Computed values

Crystal, Space group, Theory, Remark, Mean electron mass [m_e]
MgSeTeZn, Cc, r2SCAN+D3(BJ)+SOC, -, 0.17
K₂PRbS₄, I4̄2m, DFT (PBEsol), -, 0.81
CdPb₂SSe₂, P3̄m1, DFT-LDA, doubtful, 0.12
Li₂O₄PTl, I4̄2m, DFT-LDA, -, 0.72